harmonic transition-state theory on optB88-vdW//rev-vdW-DF2 run on the reaction Rh(EtCp)(cod)* + O* → Rh(cyclo[CH2CH2CHCHCH2CHCHCH])(EtCp)* + OH* on Rh(111), cod: 1,5-cyclooctadiene (remark: the same calculation in rev-vdW-DF2 missed its lab check on barriers; an adsorbate's ring lies on the surface, and has nearly left its metal) finished: log10 of the backward rate constant in s⁻¹ (300 °C, per site at unit coverages) = -9.6
RPBE on r2SCAN geometries run on HfN (Fm-3m), interstitial Os atom (remark: not checked against measurements; it pushes an atom of N off its site) finished: solution energy (against bulk Os) = 9.83 eV
LAK on r2SCAN geometries run on Sb-doped In2O3 (Ia-3, 4.8×10²⁰ cm⁻³, 1.56% of In sites substituted), neutral impurity under periodic boundary conditions, site surrounded by 6 O, cell held at the undoped r2SCAN lattice, without spin-orbit coupling (remark: not checked against measurements) finished: dopant scattering potential for electrons (rms matrix element times cell volume, between states 0.54 Å⁻¹ apart and 0.99 eV from the band edge) = 160 eV Å³
r2SCAN run on ferroelectric SrBi2Ta2O9, Cd-for-Ta substitution (remark: this charge state isn't settled) finished: distance from the Cd atom to its nearest neighbour, O (charge +3) = 2.10 Å, displacement of the Cd atom from the lattice site (charge +3) = 0.14 Å
HSE06 run on wurtzite GaN (P63mc), Mn on Ga's site next to P on N's site, charge +1, spin 3/2, about Cs symmetry, nucleus: Ga with 4 N at 1.92 to 1.98 Å, 2.89 Å from the atom with the most spin, mean of 2 alike finished: net spin on the atom (in its Voronoi cell) = 0.005 electrons, net s spin on the atom (in its PAW sphere) = 0.002 electrons, net p spin on the atom (in its PAW sphere) = 0.002 electrons, net d spin on the atom (in its PAW sphere) = 0.002 electrons
r2SCAN+rVV10 run on InMe3 adsorbed on hydroxylated monoclinic ZrO2(-111), with 2.3 terminal OH, 2.3 bridging OH and 2.3 H2O per nm², coverage 0.75 per nm², intact (remark: a bond of the surface opens) finished: net Bader charge on the adsorbate = -0.01 e, vacuum level shift on adsorption = 0.07 eV
PBE0-D3(BJ) on r2SCAN+rVV10 geometries run on a-SnO2, reaction Sn-O + H2 → Sn-H + H-O of one molecule with one Sn-O bond, for one representative 2.03 Å Sn–O bond, attacked Sn coordinated by 6 O, leaving O by 3 Sn, at 107° and 127° to the breaking bond (remark: the same calculation in r2SCAN+rVV10 missed its lab check on reaction energies; a learned potential made the glass; other bonds change too; the search is unsure in glasses with a metal; reducing the cations instead may be far more favourable; the attacked bond doesn't fully break) finished: reaction energy (from the free gas and the empty glass, negative if favourable) = 1.05 eV
r2SCAN run on Ti5Si3 (P63/mcm), Sb solute, element-rich limits at μi = μi(pure element) or where a vacancy formation energy reaches zero, other compounds neglected (remark: this method missed its lab check; this route is in doubt) finished: equilibrium activation energy of diffusion by Ti vacancies, from its most stable site (Ti-rich) = 8.95 eV, equilibrium activation energy of diffusion by Ti vacancies, from its most stable site (Si-rich) = 4.51 eV
r2SCAN run on Pt (Fm-3m), Re replacing Pt at the peak of the γ-surface path for a 1/6[11-2] displacement on (111) finished: Bader charge of Re (on the site nearest the fault plane) = 0.99 e, distance from Re to its nearest atom (on the site nearest the fault plane) = 2.721 Å, Bader charge of Re (far from the fault) = 1.00 e, distance from Re to its nearest atom (far from the fault) = 2.73 Å, relaxation volume (far from the fault) = -1.1 Å³
HSE06 run on β-Si3N4, defect pair of a C-for-Si substitution and a Ge-for-Si substitution, charge +1, spin 1/2, about C1 symmetry, nucleus: Si with 4 N at 1.72 to 1.74 Å, 3.34 Å from the atom with the most spin finished: net spin on the atom (in its Voronoi cell) = 0.001 electrons, net d spin on the atom (in its PAW sphere) = 0.001 electrons
transition-state theory on r2SCAN+rVV10 run on amorphous As2Se3, reaction As-As + HF → As-F + H-As of one molecule with one As-As bond, at one 2.55 Å bond picked for a low transition state, with the attacked As bonded to 2 Se and 1 As, and the leaving As to 2 Se and 1 As at angles of 101° and 103° to the bond (remark: not checked against measurements; a learned potential made the glass; other bonds change too; the highest of 3 saddles; no tunnelling or back reaction) finished: log10 of the prefactor in s⁻¹ (including the zero-point term, 900 °C) = 12.0
RPBE on r2SCAN geometries run on substitutional tin on an titanium site in a-TiB2, averaged over sites (remark: not checked against measurements; a learned potential made the glass; some hops differ from the host atom's; sites were chosen for an easy hop of the host's atom) finished: binding energy to a neighbouring Ti vacancy (positive if they attract) = 0.45 eV